Computed values

Crystal & Symmetry & System & Theory & Remark & Result \\
\hline
ordered Ba$_{0.25}$Sr$_{0.75}$C$_2$ & C2, monoclinic & - & r2SCAN+D3(BJ)-ATM & doubtful & hole mass (harmonic mean over directions) 3.859 m_e \\
ordered SnS$_{0.75}$Se$_{0.25}$ & C2/m, monoclinic & - & r2SCAN meta-GGA & - & volume 25.1 Å³/atom \\
In2Ge2ScGaTe6 & C2 & - & PET-MAD-S 1.6 (machine-learned potential) & - & energy of formation -0.44 eV/atom \\
rhombohedral perovskite CuLaO$_3$ & - & - & r2SCAN meta-GGA & - & lowest optical phonon at the zone centre (negative if imaginary) 54.99 cm⁻¹ \\
AlAs$_5$BGa$_3$ & R3m, rhombohedral & - & HSE06 hybrid DFT & - & calculated band gap 0.71 eV \\
CdInPSe & R3m, rhombohedral & - & DFT-LDA & - & calculated band gap 0.38 eV \\
SrTiO3 & P21/m & +1.5% uniaxial strain along [001] & r2SCAN meta-GGA & - & longest distance from Ti to its first shell of neighbours 2.014 Å \\
HRhS$_2$ & Pmn2$_1$, orthorhombic & - & vdW-DF-cx & without LO-TO splitting & top optical phonon 2451 cm-1 \\
MgGa2GeN4 & I-42m & - & r2SCAN meta-GGA & - & calculated smallest direct gap 2.585 eV \\
purple plague (Al$_2$Au) & Fm$\bar{3}$m, cubic & -0.5% biaxial strain in the (111) plane & PET-OMat-S (machine-learned potential) & - & energy relative to the unstrained cell 0.075 meV/atom; mean in-plane stress, positive in tension -0.095 GPa \\
HTa & Cccm, orthorhombic & - & r2SCAN meta-GGA & - & density of states within about 0.2 eV of the Fermi level 0.220 states/eV per atom; mean Fermi velocity 6.803 10⁵ m/s; shear modulus (Hill average) 76.88 GPa; Young's modulus (Hill average) 206.1 GPa; Poisson's ratio (Hill average) 0.341; longitudinal speed of sound in a polycrystal 4.640 km/s \\
Ga3Al3N2Sb4 & P3m1 & - & PET-MAD-S 1.6 (machine-learned potential) & - & volume 22.9 Å³/atom \\
S$_3$Se$_2$Te$_3$Zr$_4$ & P3m1, trigonal & on the lattice of Mo4S3Se2Te3 & HISS & - & calculated band gap 0.00 eV \\
ordered Si$_{0.5}$Ge$_{0.5}$O$_2$ & C222$_1$, orthorhombic & - & DFT (PBEsol) & - & shear modulus (Hill average) 29.89 GPa; Young's modulus (Hill average) 55.31 GPa; highest zone-centre vibration of the computed cell 1094 cm⁻¹; energy of mixing from SiO2 and GeO2 in the P41212 structure 13.58 meV/atom; longitudinal speed of sound in a polycrystal 4.237 km/s; transverse speed of sound in a polycrystal 3.098 km/s \\
Bi$_2$NOSc$_4$Zr$_2$ & I4/mmm, tetragonal & - & HSE06 hybrid DFT & - & density of states within about 0.2 eV of the Fermi level 0.412 states/eV per atom \\
BaBiK & F$\bar{4}$3m, cubic & - & AM05 & - & mean electron mass 0.19 m_e \\